DFT results

| Formula | Symmetry | System | Theory | Remark | Result |
|---|---|---|---|---|---|
| zinc blende Si$_{0.5}$Ge$_{0.5}$ | - | (B$_\text{Si}$ + V$_\text{Si}$) complex, an ordered alloy, net spin 1 μB at charge -2 and 0 μB at charge -3 | HISS | the spin is unsure; the same atoms are lower as another defect; a lower electronic state was found; the pair isn't bound at some charges; such values missed their lab check | structural relaxation energy of the q = -2 state from the atomic positions of the q = -3 state 0.19 eV; Huang–Rhys factor for lattice relaxation after the charge-state change -3 → -2, evaluated in charge state -2 15; energy of the effective phonon mode at charge -2, 1D configuration coordinate for the -2/-3 transition 13 meV; structural relaxation energy of the q = -3 state from the atomic positions of the q = -2 state 0.20 eV; Huang–Rhys factor for lattice relaxation after the charge-state change -2 → -3, evaluated in charge state -3 16; energy of the effective phonon mode at charge -3, 1D configuration coordinate for the -2/-3 transition 13 meV |
| Si$_{2}$N$_{2}$O | #36 | (C$_\text{N}$ + O$_\text{N}$) complex, charge +1, spin 1/2, about C1 symmetry, nucleus: Si with 2 O at 1.59 to 1.78 Å, 1 N at 1.69 Å and 1 C at 1.79 Å, 1.79 Å from the atom with the most spin | DD-PBE0 on HSE06 geometries | - | local spin population from Voronoi analysis 0.018 electrons |
| β-Si3N4(10-10) with 4.5 NH2 and 4.5 NH per nm², after replacing 3.0 NH2 per nm² by Cl | - | 1.32 nm² cell | rev-vdW-DF2//r²SCAN+rVV10 | - | vacuum-level shift ΔE$_{vac}$ from the unmodified surface, with the slab-interior potential as reference 1.03 eV |
| the gas-phase abstraction V(N(CH3)2)4 + CH3 → V(CH3NCH2)(N(CH3)2)3 + CH4 | - | - | ωB97M-V//ωB97X-D3(BJ) | - | Eckart tunnelling factor κ at 100 °C for the highest TS 4.1; Eckart tunnelling factor κ at 200 °C for the highest TS 2.3; Eckart tunnelling factor κ at 300 °C for the highest TS 1.8; Eckart tunnelling factor κ at 400 °C for the highest TS 1.5 |
| ZnO | - | (S$_\text{O}$ + V$_\text{O}$) complex, net spin 1 μB at charge +1 and 0 μB at charge 0 | r2SCAN meta-GGA | one charge is never the lowest (negative U); such barriers missed their lab check, and real ones can be far lower | classical barrier for electron capture at charge state +1 (configuration-coordinate diagram) 0.00 eV; Marcus activation energy for electron capture by the defect in charge state +1 0.00 eV; ΔE$_{b}$ for hole capture, q = 0 (classical, from potential energy curves along the configuration coordinate) 0.04 eV; nonradiative hole capture barrier in the Marcus approximation, charge state 0 before capture 0.04 eV |
| GaP | - | vanadium substituting for Ga, in its lowest form at each charge | DD-r²SCAN | not checked against measurements | (0/-) CTL above the VBM 1.67 eV; ∂(ε(0/-1) − E$_{VBM}$)/∂P 9 meV/GPa; pressure coefficient of the energy separation from the (0/-1) level up to the CBM -27 meV/GPa |
| amorphous In-Ga-Zn oxide (In:Ga:Zn = 1:4:1) | - | O atom (bonded to 3 Ga; 3.02 Å from the defect) at an O vacancy holding two H (charge 0; as two H on metals; the missing O was bonded to 1 In, 1 Ga and 1 Zn; nearest metals Ga at 1.7 Å, Zn at 2.1 Å, In at 2.3 Å, Ga at 3.3 Å and Ga at 3.7 Å) | r2SCAN meta-GGA | such values missed their lab check; a learned potential made the glass | NQCC C_Q for ¹⁷O 4.76 MHz; quadrupolar asymmetry 0.34 |
| a-SiO$_{2}$ with 4.1 OH/nm² | - | reaction O-H* + O-NbF4* → (O)2NbF3* + HF (later ligand exchange; following O-H* + NbF5 → O-NbF4* + HF; the grafted Nb is bonded to one O and one OH of the surface), 1.45 nm² cell | rev-vdW-DF2//r²SCAN+rVV10 | r2SCAN+rVV10 missed its lab check on barriers; a lower path may exist; one patch of a glass that a learned potential made; the saddle may be that of another motion | forward activation energy 1.13 eV; reverse reaction barrier relative to the adsorbed product state 0.03 eV; overall energy barrier including desorption (largest rise from any state to a later one) 1.31 eV |